Computed values

Crystal, Symmetry, System, Theory, Remark, Result, experiment
ZrNbCN, P3m1, "Pb substituting for Zr (site 3 of 3), 1 in 12", SevenNet-0 (machine-learned potential), -, energy of substitution 5.72 eV, -
N₂VZr₂, C2/m, -, MACE-MPA-0 (machine-learned potential), -, volume per atom 13.1 A^3/atom, -
B3 BeSe, -, "carbon at the beryllium position (CBe), 1 in every 27 substituted", HSE06, -, calculated maximum bandgap in the neighbourhood of the Fermi energy 1.704 eV; calculated energy of the lowest unoccupied state relative to the highest occupied state 1.704 eV, "undoped BeSe (adamantine, F-43m): band gap 4.3 eV (300 K)"
Pt₂RhZn₄, I4/mmm, -, PBEsol, -, E_f -0.43 eV/atom, -
stannite Cu₂SiTe₄Zn, -, "titanium at the zinc position (TiZn), 1 in every 5 substituted", MACE-MPA-0+D3(BJ) (machine-learned potential), -, energy of substitution 0.41 eV, -
AsIn₃Te₄Zn, P1, "cadmium at the zinc position (CdZn), 1 in every 4 substituted", DD-r2SCANH, -, calculated maximum bandgap in the neighbourhood of the Fermi energy 1.591 eV; calculated energy of the lowest unoccupied state relative to the highest occupied state 1.591 eV, -
K₂MgS₃SeZr, Pm, -, LDA, doubtful: it includes the strain energy of another functional's geometry, E_f -1.55 eV/atom, -
SSe₃Sn₂, -, two-dimensional structure, PBEsol, -, ionization potential 6.08 eV, -
HfO₉Pb₃Zr₂, P3m1, "tin at the lead position (SnPb) (site 3 of 3), 1 in every 9 substituted", r2SCAN, -, energy of substitution 0.29 eV, -
M'-GdO₄Ta, -, "titanium at the tantalum position (TiTa), x_Ti = 12.5%", r2SCAN, -, total magnetic moment per cell 55 μ_B; maximum local spin moment 6.746 μ_B, -
Be2SnSiSbAs3, P1, -, HSE06, -, volume per atom 21.7 A^3/atom, -
LaRuSi2, P21/m, "(010) surface, 10.2 Å film", r2SCAN+SOC, doubtful: it includes the strain energy of another functional's geometry, surface energy 1.47 J/m2, -